Calculated properties

SiH2 adsorbed on TiN(111), with a full layer of NH in the places of the next N, coverage 1.08 per nm², intact; vdW-DF2 (remark: an idealized termination); shortest bond from adsorbate Si to surface N 1.76 Å
SiH2/β-Si3N4(0001) adsorption system with site densities of 6.0 per nm² for NH2 and 6.0 per nm² for NH, undissociated, 0.67 molecules/nm²; r2SCAN+rVV10; shortest bond from adsorbate Si to surface N 1.97 Å; largest change in Si-H bond length on adsorption 0.011 Å